Within PBEsol, Pd₂InSn (No. 123) (remark: doubtful) is found to have a Fermi velocity averaged over the Fermi surface of 8.187 10⁵ m/s.
Sr₂AgMg (No. 123) was studied in MS2 (remark: doubtful), where its Fermi velocity averaged over the Fermi surface equals 4.035 10⁵ m/s.
Within WC, HfTi2Zn (P4/mmm) (remark: doubtful) is found to have a Fermi velocity averaged over the Fermi surface of 2.040 10⁵ m/s.
L12 Ni3Mn (Pm-3m) (on the lattice of Ni3Pd) was studied in MGGAC (remark: doubtful), where its Fermi velocity averaged over the Fermi surface equals 4.455 10⁵ m/s.